- gaseous SiCl3(dmae), name: trichloro(2-dimethylaminoethoxy)silane: G0W0@ωB97X-D3(BJ)//ωB97X-D3(BJ) (remark: not checked against measurements) binding energy of occupied level 28 (counted from the highest, with levels of like energy grouped) 32.0 eV